We ran r2SCAN on AgAsSe (P2₁, no. 4) and found that its αs (opaque sample) is 64 %, its luminous transmittance T_lum for a 10 nm thin film is 38 %, its width of the energy range where the principal components of Re ε differ in sign is 0.00 eV and its mean interband ε″ (800–2500 nm) is 3.2.

We ran r2SCAN+rVV10 on Nb2NiS5 (Cmcm) and found that its αs (opaque sample) is 62 %, its luminous transmittance T_lum for a 10 nm thin film is 35 %, its width of the energy range where the principal components of Re ε differ in sign is 0.00 eV and its mean interband ε″ (800–2500 nm) is 8.6.